| crystal | symmetry | case | method | remark | equilibrium Ea for V-vacancy-assisted diffusion from the ground-state site, V-rich [eV] | activation energy for V-vacancy-mediated diffusion at equilibrium under N-rich conditions, referenced to the most stable site [eV] |
|---|---|---|---|---|---|---|
| divanadium nitride | P-31m | dissolved Si, chemical potentials bounded by the elemental phases or spontaneous vacancy formation, competing compounds not considered | r2SCAN | this method missed its lab check | 5.32 | 3.21 |